{"formula": "SrCuIrO5", "sg": "C2/c", "xc": "DFT (r2SCAN)", "hydrostatic bulk modulus [GPa]": 102}
{"formula": "Sr2Rh4IrSb3", "sg": "P-4m2", "xc": "DFT (r2SCAN)", "hydrostatic bulk modulus [GPa]": 113}
{"formula": "SrCaGe", "sg": "P-62m", "xc": "DFT (r2SCAN)", "hydrostatic bulk modulus [GPa]": 36.3}
{"formula": "DyNi10Si2", "sg": "P4/nmm", "xc": "DFT (r2SCAN)", "hydrostatic bulk modulus [GPa]": 183}
{"formula": "Ba5Al3F19", "sg": "I4/m", "xc": "DFT (r2SCAN)", "hydrostatic bulk modulus [GPa]": 62.0}
{"formula": "Ti8C5", "sg": "R-3m", "xc": "DFT (r2SCAN)", "hydrostatic bulk modulus [GPa]": 159}
{"formula": "Co2Ta11Se8", "sg": "Pnnm", "xc": "DFT (r2SCAN)", "hydrostatic bulk modulus [GPa]": 85.4}
{"formula": "LaAu5S4", "sg": "P-1", "xc": "DFT (r2SCAN)", "hydrostatic bulk modulus [GPa]": 26.5}